Simulation summary

Sn4GeTe5 (space group I4, no. 79) | DFT-HSE06 | calculated smallest direct gap 0.736 eV
Cd2HgS3 (space group P3m1, no. 156) | PBE0@PBE | calculated smallest direct gap 1.975 eV